Computed values

r2SCAN on r2SCAN+rVV10 geometries run on GaN(0001), with OH on three in four of the top Ga atoms and H2O on the rest, C atom (in C6H8N, which has no bond to the surface; bonded to 2 C and N) of reacted aniline (turned into C6H8N (with H from the slab, with no bond to the surface)), coverage 0.95 per nm² (remark: the slab has an unscreened polarization field; the surface is metastable, as it has a lower form; other products may be lower) finished: ground-state Bader charge of C = 0.31 e, Q_Bader of C (final state, incl. core-hole charge) = -0.88 e, change in adsorbate Bader electron population from the ground state to the core-hole state (overestimates electron transfer) = 0.10
r2SCAN on r2SCAN+rVV10 geometries run on surface-hydroxylated m-ZrO2(-111) (4.5 OH_br/nm²), C atom (bonded to 3 H and C; one of 3 alike) of intact adsorbed tBuCOOH, coverage 0.75 × 10¹⁴ cm⁻² (remark: at best metastable, as a reacted form is lower) finished: ground-state Bader charge of C = -0.02 e, Q_Bader of C (final state, incl. core-hole charge) = -1.10 e, change in adsorbate Bader electron population from the ground state to the core-hole state (overestimates electron transfer) = 0.08, spread of the C 1s initial-state shifts across like atoms (highest minus lowest) = 0.29 eV
r2SCAN on r2SCAN+rVV10 geometries run on Co(0001) (clean surface), C atom (bonded to N and 2 C, and to Co of the surface) of intact adsorbed benzotriazole, coverage 1.19 × 10¹⁴ cm⁻² finished: ground-state Bader charge of C = 0.26 e, Q_Bader of C (final state, incl. core-hole charge) = -0.88 e, change in adsorbate Bader electron population from the ground state to the core-hole state (overestimates electron transfer) = 0.89
r2SCAN on r2SCAN+rVV10 geometries run on Mo(110) (clean surface), C atom (bonded to N and 3 C; one of 2 alike) of intact adsorbed Mo(NtBu)2(NMe2)2, coverage 0.65 × 10¹⁴ cm⁻² (remark: at best metastable, as a reacted form is lower) finished: ground-state Bader charge of C = 0.42 e, Q_Bader of C (final state, incl. core-hole charge) = -0.66 e, change in adsorbate Bader electron population from the ground state to the core-hole state (overestimates electron transfer) = 0.67
r2SCAN on r2SCAN+rVV10 geometries run on Ir(111) (clean surface), C atom (in C2H6Al; bonded to 3 H and Al, and to Ir of the surface) of the adsorbed product of the step AlHMe2 → AlMe2* + H*, coverage 0.98 × 10¹⁴ cm⁻² (remark: the product may have lower forms) finished: ground-state Bader charge of C = -0.42 e, Q_Bader of C (final state, incl. core-hole charge) = -1.21 e, change in adsorbate Bader electron population from the ground state to the core-hole state (overestimates electron transfer) = 0.67
r2SCAN run on 4H-SiC [P63mc], Al on Si's site next to B on Si's site, 4H polytype, charge 0, on the Si site with 4 C at 1.88 to 1.89 Å and the Si site with 4 C at 1.89 to 1.90 Å, atom: C with 1 B at 1.60 Å, 2 Si at 1.88 Å and 1 Al at 2.05 Å, 1.6 Å from the defect finished: ground-state Bader charge of C = -2.56 e, defect-induced change in the Bader charge on carbon = 0.17 e
r2SCAN on r2SCAN+rVV10 geometries run on fluorinated anatase TiO2 (101) with 5.2 terminal F per nm² plus 5.2 bridging F per nm², C atom (bonded to H and 2 C; one of 3 alike) of intact adsorbed pyridine, coverage 0.86 × 10¹⁴ cm⁻² finished: ground-state Bader charge of C = 0.12 e, Q_Bader of C (final state, incl. core-hole charge) = -1.21 e, change in adsorbate Bader electron population from the ground state to the core-hole state (overestimates electron transfer) = 0.14, spread of the C 1s initial-state shifts across like atoms (highest minus lowest) = 0.33 eV
r2SCAN on r2SCAN+rVV10 geometries run on hydroxylated monoclinic HfO2(-111), with 2.3 terminal OH, 2.3 bridging OH and 2.3 H2O per nm², C atom (bonded to 3 H and C) of intact adsorbed EtSH, coverage 0.76 per nm² finished: ground-state Bader charge of C = 0.01 e, Q_Bader of C (final state, incl. core-hole charge) = -1.12 e, change in adsorbate Bader electron population from the ground state to the core-hole state (overestimates electron transfer) = 0.11
r2SCAN on r2SCAN+rVV10 geometries run on hydroxylated β-Ga2O3(010), with 5.8 terminal OH and 5.8 bridging OH per nm², C atom (in CHO2; bonded to H and 2 O) of reacted HCOOH (split into CHO2 (on Ga) and H (on O)), coverage 0.73 per nm² (remark: other products may be lower; less sure, as electrons probably drifted into a level that the hole pulls down) finished: Q_Bader of C (final state, incl. core-hole charge) = 0.51 e, change in adsorbate Bader electron population from the ground state to the core-hole state (overestimates electron transfer) = 0.25
r2SCAN on r2SCAN+rVV10 geometries run on bare Pnma-NiSi(010) (shortest cell edge along b), C atom (in C4H9S; bonded to 2 H and 2 C; one of 2 alike) of reacted BuSH (split into C4H9S (on Si) and H (on Si)), coverage 0.89 × 10¹⁴ cm⁻² (remark: the thin slab distorts; the surface is metastable, as it has a lower form; other products may be lower) finished: ground-state Bader charge of C = 0.07 e, spread of the C 1s initial-state shifts across like atoms (highest minus lowest) = 0.26 eV
r2SCAN on r2SCAN+rVV10 geometries run on amorphous InGaZnO4 with 6.9 OH groups/nm², C atom (in C12H33HfN4; bonded to 3 H and C; one of 4 alike) of reacted Hf(NEtMe)4 (turned into C12H33HfN4 (with H from the slab, on Ga and O)), coverage 0.43 × 10¹⁴ cm⁻² (remark: one small patch, and a learned potential made the glass; the surface is metastable, as it has a lower form; other products may be lower) finished: ground-state Bader charge of C = -0.05 e, Q_Bader of C (final state, incl. core-hole charge) = -1.10 e, change in adsorbate Bader electron population from the ground state to the core-hole state (overestimates electron transfer) = 0.13, spread of the C 1s initial-state shifts across like atoms (highest minus lowest) = 0.27 eV
r2SCAN run on 2H-MoS2 [P63/mmc, #194], C_S–W_Mo center, 2H polytype, at the measured lattice, charge 0, atom: C with 1 W at 2.02 Å, 2 Mo at 2.02 Å and 1 S at 2.55 Å, part of the defect finished: ground-state Bader charge of C = -0.90 e
r2SCAN on r2SCAN+rVV10 geometries run on hydroxylated (0001) slab of hexagonal La2O3 (OH coverage: 10.0 nm⁻²), C atom (in C4H13N2OZr; bonded to 3 H and N; one of 4 alike) of the adsorbed product of the step O-Zr(NMe2)3* + H2O → O-Zr(NMe2)2(OH)* + HNMe2 (earlier: Zr(NMe2)4 binds at O-H and loses NMe2 as HNMe2), coverage 0.83 × 10¹⁴ cm⁻² (remark: one of several forms of this termination; the surface is metastable, as it has a lower form; the product may have lower forms) finished: ground-state Bader charge of C = 0.37 e, spread of the C 1s initial-state shifts across like atoms (highest minus lowest) = 0.28 eV
r2SCAN on r2SCAN+rVV10 geometries run on (101) surface of α-cristobalite SiO2 with a single-silanol density of 4.9 nm⁻², C atom (in C4H11N2Sb; bonded to 3 H and N; C-N 1.47 Å; one of 2 alike) of the adsorbed product of the step O-Sb(NMe2)2* + H → O-Sb(NMe2)(NMeCH2)* + H2 (earlier: Sb(NMe2)3 binds at O-H and loses NMe2 as HNMe2), coverage 0.61 × 10¹⁴ cm⁻² (remark: the product may have lower forms; less sure, as electrons probably drifted into a level that the hole pulls down) finished: Q_Bader of C (final state, incl. core-hole charge) = -0.77 e, change in adsorbate Bader electron population from the ground state to the core-hole state (overestimates electron transfer) = 0.08
r2SCAN on r2SCAN+rVV10 geometries run on clean (10-10) surface of β-Si3N4, C atom (bonded to 3 H and C) of intact adsorbed EtOH, coverage 0.76 × 10¹⁴ cm⁻² (remark: a bond of the surface opens) finished: ground-state Bader charge of C = 0.00 e, Q_Bader of C (final state, incl. core-hole charge) = -1.09 e, change in adsorbate Bader electron population from the ground state to the core-hole state (overestimates electron transfer) = 0.10
r2SCAN on r2SCAN+rVV10 geometries run on (OH + H)/Ge(100)-(2×1) (one pair per dimer, all OH on one side of the row), C atom (in C8H24N4Ta; bonded to 3 H and N; one of 8 alike) of the adsorbed product of the step O-H* + Ta(NMe2)5 → O-Ta(NMe2)4* + HNMe2, coverage 0.78 × 10¹⁴ cm⁻² (remark: the product may have lower forms) finished: ground-state Bader charge of C = 0.41 e, Q_Bader of C (final state, incl. core-hole charge) = -0.74 e, change in adsorbate Bader electron population from the ground state to the core-hole state (overestimates electron transfer) = 0.12, spread of the C 1s initial-state shifts across like atoms (highest minus lowest) = 0.52 eV
r2SCAN on r2SCAN+rVV10 geometries run on clean AlN(10-10) slab, C atom (bonded to 2 C and F) of intact adsorbed hexafluorobutadiene, coverage 1.08 × 10¹⁴ cm⁻² (remark: at best metastable, as a reacted form is lower; less sure, as electrons probably drifted into a level that the hole pulls down) finished: Q_Bader of C (final state, incl. core-hole charge) = -0.66 e, change in adsorbate Bader electron population from the ground state to the core-hole state (overestimates electron transfer) = 0.30
r2SCAN run on bixbyite In2O3, C_O–W_In center, charge +1, on the In site with 6 O at 2.13 to 2.23 Å, atom: C with 1 W at 1.82 Å and 3 In at 2.27 to 2.35 Å, part of the defect finished: ground-state Bader charge of C = -1.31 e
r2SCAN on r2SCAN+rVV10 geometries run on fluorinated wurtzite ZnO(10-10) slab, 11.9 F per nm², C atom (bonded to 3 H and Si; one of 2 alike) of intact adsorbed SiMe2(NMe2)2, coverage 0.75 × 10¹⁴ cm⁻² (remark: the surface is metastable, as it has a lower form; a bond of the surface opens) finished: ground-state Bader charge of C = -0.75 e, Q_Bader of C (final state, incl. core-hole charge) = -1.42 e, change in adsorbate Bader electron population from the ground state to the core-hole state (overestimates electron transfer) = 0.08, spread of the C 1s initial-state shifts across like atoms (highest minus lowest) = 0.15 eV
r2SCAN on r2SCAN+rVV10 geometries run on Si0.5Ge0.5(100), with OH on each dimer's Si and H on its Ge, on alternate sides of the row, C atom (in C2H5; bonded to 2 H and C, and to Si of the surface) of reacted ZnEt2 (split into C2H5Zn (on Ge and O) and C2H5 (on Si)), coverage 0.82 per nm² (remark: one random arrangement of the alloy; other products may be lower) finished: ground-state Bader charge of C = -0.66 e, Q_Bader of C (final state, incl. core-hole charge) = -1.37 e, change in adsorbate Bader electron population from the ground state to the core-hole state (overestimates electron transfer) = 0.25
r2SCAN on r2SCAN+rVV10 geometries run on Cu(111) (clean surface), C atom (bonded to O and Co; one of 2 alike) of intact adsorbed Co2(CO)8, coverage 1.14 × 10¹⁴ cm⁻² (remark: at best metastable, as a reacted form is lower; a charge-transfer final state, so the main line may lie higher) finished: Q_Bader of C (final state, incl. core-hole charge) = 0.39 e, change in adsorbate Bader electron population from the ground state to the core-hole state (overestimates electron transfer) = 0.98
r2SCAN on r2SCAN+rVV10 geometries run on Ni(111) (clean surface), C atom (in CO; bonded to O, and to 3 Ni of the surface) of the adsorbed product of the step CoCp(CO)2 → Co(C5H5)(CO)* + CO*, coverage 1.20 × 10¹⁴ cm⁻² (remark: the product may have lower forms) finished: ground-state Bader charge of C = 0.67 e, Q_Bader of C (final state, incl. core-hole charge) = -0.02 e, change in adsorbate Bader electron population from the ground state to the core-hole state (overestimates electron transfer) = 1.15